Computed values

When Li2SrSnTeSe3 (Cm, No. 8) is calculated with DFT-LDA, the enthalpy of mixing ΔH_mix from the I-42m end members Li2SrSnSe4 and Li2SrSnTe4 is 8.792 meV per atom.